First-principles data

Formula	Case	Method	Si(central)–Si(leaving) bond length [Å]	Magnitude of the imaginary wavenumber [cm⁻¹]	Length of the forming Si–O bond [Å]	Angle between the forming bond and the leaving-group bond [deg]
the transition state in the aqueous oxidation of the Si-Si bond of SiH3-SiH3 (a cluster model of silicon) by Br2	3 further explicit waters, etchant at 1 mol/L, one-step oxidation; at this point: Si-O forms, Si-Br forms, Si-Si breaks and Br-Br breaks	B3LYP-D4/C-PCM	2.458	91	2.125	177